{"compound": "AlInPSb", "space_group": "Pmmm", "system": "at the lattice parameters of InGaPSb", "method": "mBEEF", "theoretical band gap [eV]": 0.0}
{"compound": "BiTi", "space_group": "P6_3/mmc", "system": "relaxed from P63/mmc", "method": "DFT-HSE06", "remark": "doubtful: it includes the strain energy of another functional's geometry", "energy relative to the CsCl type structure [meV/atom]": -150.8}